Simulation summary

Calculations on hcp platinum with optB86b-vdW yield a calculated electronic band gap of 0.00 eV. In experiments on Pt (Fm-3m), the band gap is 0 eV (a metal, no gap).
With HSE06 hybrid DFT, we obtain for K2B2ZrO6 [R-3m] a calculated electronic band gap of 5.35 eV.
Calculations on InAl4P5 [Imm2] (+4.5% shear strain between [100] and [001]) with GW (G0W0 from r2SCAN) yield a calculated electronic band gap of 2.11 eV.
With DD-PBE0, we obtain for Mg3N2 [R-3c] (-0.5% uniaxial strain along [0001]) a calculated electronic band gap of 2.41 eV. Measurements on unstrained Mg3N2 (anti-bixbyite, Ia-3) find a band gap of 2.8 eV.